compound	symmetry	theory	shear modulus [GPa]	Young's modulus [GPa]
Ni3GaSi5	C2/c	DFT (r2SCAN)	78	202
Co5Ga4Ge	R-3m	DFT (r2SCAN)	86	224
W₉Re₂N₁₈	P6̄2m	DFT (r2SCAN)	186	456
NaIr4GaAl2Ge	P4/nmm	r²SCAN+rVV10	60	154